Calculated properties

Compound	System	Theory	Remark	Result
AlH3Cl(a) → AlH3(a) + Cl(a) on the Mo(110) facet	-	harmonic transition-state theory on RPBE//rev-vdW-DF2	-	log10 of the backward rate constant in site⁻¹ s⁻¹ at 300 °C and unit coverages 5.5
CNH2* → CNH* + H* on the Sc/Si-terminated ScSi(010) surface (lattice constants c < a < b)	-	harmonic transition-state theory on optB88-vdW//rev-vdW-DF2	the same calculation in rev-vdW-DF2 missed its lab check on barriers	log10 of the backward rate constant in site⁻¹ s⁻¹ at 300 °C and unit coverages -1.3
elementary step RhF6* + AlI3* → RhF5* + AlFI3* on Al/Rh-terminated RhAl(110)	-	harmonic transition-state theory on RPBE//rev-vdW-DF2	an adsorbate has partly split; no saddle, as the path falls straight to the products; further bonds break past the saddle	log10 of the backward rate constant in site⁻¹ s⁻¹ at 300 °C and unit coverages -25.3
AlHCl2(a) → AlCl2(a) + H(a) on the Rh(111) facet	-	harmonic transition-state theory on RPBE//rev-vdW-DF2	-	log10 of the backward rate constant in site⁻¹ s⁻¹ at 300 °C and unit coverages 12.9; log10 of the reactive sticking coefficient at 300 °C 0.0
O3(a) → O2(a) + O(a) on the Ni(111) facet	-	harmonic transition-state theory on rev-vdW-DF2	this method missed its lab check on barriers; it probably has a faster way to split; no saddle, as the path falls straight to the products	log10 of the backward rate constant in site⁻¹ s⁻¹ at 300 °C and unit coverages -12.6; log10 of the reactive sticking coefficient at 300 °C 0.0
CH2CH2I* + O* → CH2ICH* + OH* on Ru(0001)	-	harmonic transition-state theory on optB88-vdW//rev-vdW-DF2	the same calculation in rev-vdW-DF2 missed its lab check on barriers; only an estimate, as no saddle converged; a reactant or product has no intact minimum	log10 of the backward rate constant in site⁻¹ s⁻¹ at 300 °C and unit coverages 10.1
H transfer to the surface, SiH3OC(CH3)(CHC(CH3)(O))* → SiH2OC(CH3)(CHC(CH3)(O))* + H*, on Si-terminated CoSi2(111)	-	harmonic transition-state theory on r2SCAN+rVV10//rev-vdW-DF2	the same calculation in rev-vdW-DF2 missed its lab check on barriers; the saddle is mainly another motion than the bond's breaking	log10 of the backward rate constant in site⁻¹ s⁻¹ at 300 °C and unit coverages -1.7; log10 of the reactive sticking coefficient at 300 °C 0.0
AlH(CH3)Cl* → Al(CH3)Cl* + H* on Al/Ir-terminated IrAl(110)	-	harmonic transition-state theory on optB88-vdW//rev-vdW-DF2	the same calculation in rev-vdW-DF2 missed its lab check on barriers; no saddle was found on the path	log10 of the backward rate constant in site⁻¹ s⁻¹ at 300 °C and unit coverages 11.4; log10 of the reactive sticking coefficient at 300 °C 0.0
CHNH2(a) → CNH2(a) + H(a) on the Si-terminated (112) face of the tetragonal polymorph of WSi2	-	harmonic transition-state theory on optB88-vdW//rev-vdW-DF2	the same calculation in rev-vdW-DF2 missed its lab check on barriers	log10 of the backward rate constant in site⁻¹ s⁻¹ at 300 °C and unit coverages 3.4
*SiH2OCH(CH2N(CH3)2)(CH3) → *SiHOCH(CH2N(CH3)2)(CH3) + *H on NiSi(111) (Ni/Si-term.)	-	harmonic transition-state theory on RPBE//rev-vdW-DF2	the surface itself rearranges; the barrier may be too low, as DFT didn't follow the whole path	log10 of the backward rate constant in site⁻¹ s⁻¹ at 300 °C and unit coverages 7.7
Al(CH3)2* + TaI5* → Al(CH3)2I* + TaI4* step on the (110) surface of Al3Ta with Al termination	-	harmonic transition-state theory on r2SCAN+rVV10//rev-vdW-DF2	the same calculation in rev-vdW-DF2 missed its lab check on barriers; further bonds break past the saddle	log10 of the backward rate constant in site⁻¹ s⁻¹ at 300 °C and unit coverages -0.4
dissociation of adsorbed cyclo[CH2CH2CH2CH2CH2CH2] into cyclo[CH2CH2CH2CH2CH2CH]* and H* on Ir(211)	-	harmonic transition-state theory on RPBE//rev-vdW-DF2	-	log10 of the backward rate constant in site⁻¹ s⁻¹ at 300 °C and unit coverages 5.0; log10 of the reactive sticking coefficient at 300 °C -7.6
elementary step SiBrN(CH3)2* + * → N(CH3)2* + SiBr* on Si-terminated TiSi2(111) in the C54 phase	-	harmonic transition-state theory on optB88-vdW//rev-vdW-DF2	the same calculation in rev-vdW-DF2 missed its lab check on barriers; a lower minimum than the products' lies just after the saddle	log10 of the backward rate constant in site⁻¹ s⁻¹ at 300 °C and unit coverages 9.5
Ti–Br bond cleavage in adsorbed TiBr, leaving Ti* and Br*, on Al3Ti(110) with Al termination	-	harmonic transition-state theory on optB88-vdW//rev-vdW-DF2	the same calculation in rev-vdW-DF2 missed its lab check on barriers; the saddle has no imaginary mode on a rigid slab; the program warned about an electronic state	log10 of the backward rate constant in site⁻¹ s⁻¹ at 300 °C and unit coverages 9.4
the reaction SiH3SiH2SiH2* → SiH2SiH2* + SiH3* on Co/Si-terminated CoSi(100)	-	harmonic transition-state theory on r2SCAN+rVV10//rev-vdW-DF2	the same calculation in rev-vdW-DF2 missed its lab check on barriers; the slab's lower magnetic state isn't used	log10 of the backward rate constant in site⁻¹ s⁻¹ at 300 °C and unit coverages 8.8
the reaction NbCl* → Nb* + Cl* on Si-terminated NbSi2(10-12)	-	harmonic transition-state theory on RPBE//rev-vdW-DF2	the surface itself rearranges	log10 of the backward rate constant in site⁻¹ s⁻¹ at 300 °C and unit coverages 9.8
SiCl2N(C(CH3)(NCH3))(CH3)* + Cl* formation from SiCl3N(C(CH3)(NCH3))(CH3)* on (100)-oriented, nickel-terminated δ-Ni2Si (axes chosen so that b < a < c)	-	harmonic transition-state theory on r2SCAN+rVV10//rev-vdW-DF2	the same calculation in rev-vdW-DF2 missed its lab check on barriers; DFT didn't follow the whole path	log10 of the backward rate constant in site⁻¹ s⁻¹ at 300 °C and unit coverages -4.7; log10 of the reactive sticking coefficient at 300 °C 0.0
the reaction AlH2Br* → AlHBr* + H* on Al-terminated γ-TiAl(110)	-	harmonic transition-state theory on rev-vdW-DF2	this method missed its lab check on barriers	log10 of the backward rate constant in site⁻¹ s⁻¹ at 300 °C and unit coverages 9.1; log10 of the reactive sticking coefficient at 300 °C 0.0
reaction Cu(Cp)* → Cu* + (Cp)* on Al-terminated θ-CuAl2(001)	-	harmonic transition-state theory on r2SCAN+rVV10//rev-vdW-DF2	the same calculation in rev-vdW-DF2 missed its lab check on barriers; the surface itself rearranges; the saddle has no imaginary mode on a rigid slab	log10 of the backward rate constant in site⁻¹ s⁻¹ at 300 °C and unit coverages 9.7
reaction Al(CH3)2* → Al(CH3)* + CH3* on Al/Ni-terminated NiAl(110) precovered with 6.4 CH per nm²	A = 0.94 nm²	harmonic transition-state theory on optB88-vdW//rev-vdW-DF2	the same calculation in rev-vdW-DF2 missed its lab check on clean surfaces' barriers; the layer rearranges into a lower form than its reference; the layer has a lower arrangement that the search missed	log10 of the backward rate constant in site⁻¹ s⁻¹ at 300 °C and unit coverages 12.2
MoO2(NH)Br2* → MoO2(NH)Br* + Br* on the Mo/N-terminated β-Mo2N(001) surface	-	harmonic transition-state theory on RPBE//rev-vdW-DF2	the program warned about an electronic state	log10 of the backward rate constant in site⁻¹ s⁻¹ at 300 °C and unit coverages 3.8
Ta(NH)Cl4* → TaNCl4* + H* on the N-terminated ε-TaN(10-11) surface	-	harmonic transition-state theory on optB88-vdW//rev-vdW-DF2	the same calculation in rev-vdW-DF2 missed its lab check on barriers; the barrier may be far too high, as the path may not begin at the reactant's lowest pose	log10 of the backward rate constant in site⁻¹ s⁻¹ at 300 °C and unit coverages -3.7
ligand dissociation step Al(CH3CH(CH2)CH3)2L* → Al(CH3CH(CH2)CH3)L* + CH3CH(CH2)CH3* (L = N,N'-dimethylacetamidinate) on Al/Co-terminated CoAl(110)	Me-amd: N,N'-dimethylacetamidinate	harmonic transition-state theory on RPBE//rev-vdW-DF2	the saddle has no imaginary mode on a rigid slab	log10 of the backward rate constant in site⁻¹ s⁻¹ at 300 °C and unit coverages -4.0; log10 of the reactive sticking coefficient at 300 °C -19.8
the reaction SiI2OH* → SiI2* + OH* on Si-terminated tetragonal MoSi2(112)	-	harmonic transition-state theory on r2SCAN+rVV10//rev-vdW-DF2	the same calculation in rev-vdW-DF2 missed its lab check on barriers; a pose with a barely broken bond is lower; the saddle is mainly another motion than the bond's breaking	log10 of the backward rate constant in site⁻¹ s⁻¹ at 300 °C and unit coverages 8.9